amorphous Al₂O₃ with 7.2 OH/nm², Mo(CO)6 adsorbed on a full inhibitor layer of isopropanol (bound by iPrOH + OH* → C3H7O* + H2O; 3.6 per nm²), less one molecule per cell,, 1.11 nm² supercell; ωB97M-V//r2SCAN+rVV10 (remark: not checked against measurements; one patch of a glass that a learned potential made; the slab has a lower form); E_ads of the molecule (negative = bound) -0.77 eV
CH₃CH₂CH* → CH₃CH₂C* + H* on Al/Sc-terminated Al₃Sc(111); harmonic transition-state theory on RPBE//rev-vdW-DF2; log10(kf/s⁻¹) at 200 °C 1.3; log10(kf/s⁻¹) at 300 °C 3.5; log10(kf/s⁻¹) at 400 °C 5.0; log10 of the reverse reaction rate per site in s⁻¹ at unit coverages and 300 °C 8.2
O solute at the 52.2° asymmetric Σ75 (3 4̄ 0)/(2 1̄1 10) boundary in RuAl (CsCl structure), lowest arrangement found, 1.5 solute atoms per nm²; r2SCAN meta-GGA (remark: not checked against measurements); mean segregation energy E_seg per solute atom referenced to the lowest-energy site in bulk RuAl (negative = favorable) -1.82 eV
the reaction cyclo[CH(O)CHCHCHCH]* + O* → cyclo[CCHCH(O)CHCH]* + OH* on Ru(10-11); harmonic transition-state theory on rev-vdW-DF2 (remark: this method missed its lab check on barriers); common logarithm of the rate constant of the forward reaction in s⁻¹ per site, at 200 °C and unit coverages -2.1; common logarithm of the rate constant of the forward reaction in s⁻¹ per site, at 300 °C and unit coverages 0.6; common logarithm of the rate constant of the forward reaction in s⁻¹ per site, at 400 °C and unit coverages 2.5; log10 of the reverse reaction rate per site in s⁻¹ at unit coverages and 300 °C 4.7